Calculated properties

With r²SCAN+rVV10, we obtain for an Au (110) [Fm-3m]/Y2Ti2O7 (110) [Fd-3m] junction a smallest cross-interface atomic separation of 2.27 Å and an interfacial dipole energy of 1.04 eV. With r²SCAN, we obtain for Co in place of Ti at the interface of TiC(111) on 4H-SiC(0001) (3.05×10¹⁴ per cm²) (remark: a lone dopant may differ; an idealized interface; this method failed its lab check on Si and Ge) a dopant energy at the interface relative to that in bulk TiC of -1.89 eV and a ΔφBn, doped minus clean interface of -0.26 eV. Calculations on the InAlAs2 (001)/CaAu5 interface with r²SCAN yield an interfacial energy of 0.25 J/m2. With r²SCAN+rVV10, we obtain for a Pt (100) [Fm-3m]/CoPt (001) [P4/mmm] junction a work of separation W_sep of 5.93 J/m2, a smallest cross-interface atomic separation of 2.61 Å and a V_CPD of 1.45 eV. Calculations on Pnma PtSi(100) on Imma SiB3(110) with r²SCAN+rVV10 yield a smallest cross-interface atomic separation of 1.93 Å and an interfacial dipole energy of 0.83 eV. Calculations on Hf5Ge3 (10-10) [P63/mcm] on top of FeSi (110) [P213] with r²SCAN+rVV10 with HSE06 band edges (remark: this method failed a lab check: a barrier's change between two metals on one substrate) yield an n-type Schottky barrier height of 0.78 eV and a p-type Schottky barrier height of 0.67 eV. Calculations on single-layer Bi2Se3 on a Ta (110) electrode with r²SCAN+rVV10 with HSE06 band edges (remark: the sheet didn't stay whole; this method failed a lab check: a barrier's change between two contacts, against spectra) yield a p-type Schottky barrier height of 1.331 eV. With r²SCAN+rVV10, we obtain for monolayer h-BN on NbS2 an unrelaxed interfacial cleavage energy of 0.284 J/m2, an interfacial spacing of 3.343 Å, a contact work function of 6.279 eV and an E_vac(with sheet) − E_vac(without sheet) of -0.278 eV. With r²SCAN with HSE06 band edges, we obtain for crystalline Hf3ZrN4 in contact with HfO2, with 4.5 O/nm² at the interface (remark: a learned potential made the glass; doubtful) a p-type Schottky barrier height of 4.104 eV. Calculations on CaSi on GaN(000-1) with r²SCAN yield an interfacial energy of 0.88 J/m2. Calculations on a film of Al3Sc (111) on LiGaO2 (010) with r²SCAN+rVV10 with HSE06 band edges yield an n-type Schottky barrier height of 0.99 eV. Calculations on TaAs (001) [I41md] on top of GeS (100) [Pnma] with r²SCAN+rVV10 with HSE06 band edges (remark: this method failed a lab check: a barrier's change between two metals on one substrate) yield an n-type Schottky barrier height of 0.44 eV and a p-type Schottky barrier height of 1.25 eV. Calculations on Cu3Au(111) on Ca-ended CaZrO3(010) (orthorhombic perovskite structure) with r²SCAN+rVV10 with HSE06 band edges yield an n-type Schottky barrier height of 2.22 eV. Calculations on a HfB12 (100) [Fm-3m]/AlGaN2 (100) [Pmc21] [wurtzite (11-20)] junction with r²SCAN+rVV10 yield a smallest cross-interface atomic separation of 1.51 Å and an interfacial dipole energy of 0.31 eV. With r²SCAN+rVV10 with HSE06 band edges, we obtain for PdSb2 (110) [Pa-3] on top of Cu2HgGeS4 (110) [I-42m] (remark: this method failed a lab check: a barrier's change between two metals on one substrate) an n-type Schottky barrier height of 0.55 eV and a p-type Schottky barrier height of 0.53 eV. Calculations on a ScS (100) [Fm-3m]/IrO2 (110) [P42/mnm] junction with r²SCAN+rVV10 yield a work of separation W_sep of 3.88 J/m2, a smallest cross-interface atomic separation of 2.06 Å and a V_CPD of -3.11 eV.